Simulation summary

Task: estimate the GGA-PBEsol result for Ti2ZrO6 (Immm) (on the lattice of Hf2ZrO6).
Answer: reciprocal of the direction-averaged inverse hole effective mass 0.629 m_e

Task: estimate the r²SCAN result for Ba$_{3}$Ti$_{2}$SnO$_{9}$ (Cmmm, no. 65) (shear strain of +3.38% between the [010] and [100] directions) (remark: doubtful).
Answer: reciprocal of the direction-averaged inverse hole effective mass 1.257 m_e

Q: What does PBE+D3 give for MgZnO2 (P3m1) (-1% biaxial strain in the (10-10) plane) (remark: doubtful)?
A: The reciprocal of the direction-averaged inverse hole effective mass is 0.771 m_e.

Q: What does r²SCAN give for Bi$_{2}$InGaO$_{6}$ (P$\bar{6}$m2, no. 187)?
A: The reciprocal of the direction-averaged inverse hole effective mass is 1.353 m_e.

Task: estimate the r²SCAN+D3(BJ) result for W₂SSeTe₂ (P3m1, no. 156) (-1.5% biaxial strain in the (0001) plane).
Answer: reciprocal of the direction-averaged inverse hole effective mass 0.949 m_e, E(ε) − E(0) 6.860 meV/atom and average of the two in-plane principal stresses (tension taken as positive) -3.325 GPa

Task: estimate the GGA-PBEsol result for GeC5 (P3m1) (+2.4% biaxial strain in the (0001) plane).
Answer: reciprocal of the direction-averaged inverse hole effective mass 0.440 m_e, E(ε) − E(0) 18.26 meV/atom and average of the two in-plane principal stresses (tension taken as positive) 15.43 GPa

Task: estimate the GGA-PBEsol result for Ca$_{2}$BiH (P$\bar{6}$m2, no. 187) (under an applied pressure of 6 GPa).
Answer: reciprocal of the direction-averaged inverse hole effective mass 0.871 m_e

Q: What does r²SCAN+D3(BJ)-ATM give for Ga2Al2PAs3 (P-4m2)?
A: The reciprocal of the direction-averaged inverse hole effective mass is 0.236 m_e.

Task: estimate the GGA-PBEsol result for zinc-blende GaP (F-43m) (+2% uniaxial strain along [110]).
Answer: reciprocal of the direction-averaged inverse hole effective mass 0.206 m_e, E(ε) − E(0) 3.301 meV/atom and uniaxial normal stress (compression negative) 2.636 GPa
When unstrained GaP (F-43m) is measured, the hole mass is 0.6 m_e (single value).

Task: estimate the r²SCAN result for SrCaHf$_{2}$O$_{6}$ (I$\bar{4}$2m, no. 121).
Answer: reciprocal of the direction-averaged inverse hole effective mass 1.094 m_e

Q: What does LDA (VWN) give for YInGa2O6 (P-3m1)?
A: The reciprocal of the direction-averaged inverse hole effective mass is 1.953 m_e.

Q: What does LAK give for AgSbSSe (R3m, no. 160)?
A: The reciprocal of the direction-averaged inverse hole effective mass is 0.181 m_e.